Computed values

[r2SCAN, of the electrons alone, at long wavelengths] AlInZnS₄ [I-4]: birefringence Δn = 0.014, refractive index (RI) = 2.258